DFT results

Crystal & Symmetry & Method & Electronic DOS in a window of about ±0.2 eV centered on the Fermi energy [states/eV per atom] \\
\hline
hexagonal W$_2$Cu & P6$_3$/mmc & PBEsol & 0.588 \\